DFT results

When ScSbO4 in Cmmm, orthorhombic (+5.4% shear deformation between [001] and [010]) is calculated with LDA, the electron band mass is 0.32 m₀.

We ran vdW-DF-cx on WMoO6 in Cmm2 (remark: doubtful) and found that its electron band mass is 0.41 m₀.

When tantalum(V) oxide in Cm, monoclinic (+4.5% shear deformation between [100] and [010]) is calculated with r2SCAN, the electron band mass is 2.27 m₀.

We ran PBE on Al3PAs2 in P3m1 (+0.5% biaxial strain in the (11-20) plane) (remark: doubtful) and found that its electron band mass is 0.33 m₀.